Calculated properties

β-PbO (Pbcm), interstitial Pb by r2SCAN+rVV10 with HSE06 band edges (remark: further charges may be stable) -> transition level above valence band (+4/+3) 0.48 eV, transition level below conduction band (+4/+3) 2.48 eV, transition level above valence band (+3/+2) 0.61 eV, transition level below conduction band (+3/+2) 2.35 eV, transition level above valence band (+2/+1) 2.05 eV, transition level below conduction band (+2/+1) 0.91 eV